Calculated properties

Rb2PaI2Br4 (I4/mmm) | r²SCAN+rVV10 shifted to the HSE06 gap | lowest photon energy with direct absorption coefficient α_dir ≥ 1 μm⁻¹ 4.37 eV | calculated E_onset − Eg 1.05 eV | lowest photon energy with direct absorption coefficient α_dir ≥ 10 μm⁻¹ 5.73 eV | direct absorption coefficient at 589 nm 0.00 per μm | ideal PCE at 0.5 μm absorber thickness (direct transitions only) 0.0 %
BaSr2Mn2Si4O14 (C2) | r²SCAN+U shifted to the HSE06 gap | lowest photon energy with direct absorption coefficient α_dir ≥ 1 μm⁻¹ 3.63 eV | calculated E_onset − Eg 0.07 eV | lowest photon energy with direct absorption coefficient α_dir ≥ 10 μm⁻¹ 4.31 eV | direct absorption coefficient at 589 nm 0.00 per μm | ideal PCE at 0.5 μm absorber thickness (direct transitions only) 0.4 %
triclinic Ba3(VO)2(PO4)4 (#2) | r²SCAN shifted to the HSE06 gap | lowest photon energy with direct absorption coefficient α_dir ≥ 1 μm⁻¹ 3.28 eV | calculated E_onset − Eg 0.06 eV | lowest photon energy with direct absorption coefficient α_dir ≥ 10 μm⁻¹ 3.72 eV | direct absorption coefficient at 589 nm 0.00 per μm | ideal PCE at 0.5 μm absorber thickness (direct transitions only) 2.3 %
monoclinic sodium nickel fluoride NaNiF4 (#14) | r²SCAN+U shifted to the HSE06 gap | lowest photon energy with direct absorption coefficient α_dir ≥ 1 μm⁻¹ 3.26 eV | calculated E_onset − Eg 0.02 eV | lowest photon energy with direct absorption coefficient α_dir ≥ 10 μm⁻¹ 3.28 eV | direct absorption coefficient at 589 nm 0.00 per μm | ideal PCE at 0.5 μm absorber thickness (direct transitions only) 2.5 %